Simulation summary

Within r2SCAN, Si: the Si(001) surface with 1 As, 1 P, 1 Si and 2 H added, structure e21d1c is found to have a net change in energy since the start of -3.48 eV.

Within r2SCAN, HfO2: monoclinic HfO2 with 1 Ti added, and 1 Hf and 1 O removed, structure 5ac657 is found to have a net change in energy since the start of -0.75 eV.